formula & symmetry & functional & heat of formation [eV per atom] \\
\hline
SnB2O3Cl2 & P31m & SCAN+rVV10 & -1.76 \\
ordered Cd0.75Hg0.25SbAs & R3m & MACE-MPA-0 (machine-learned potential) & 0.09 \\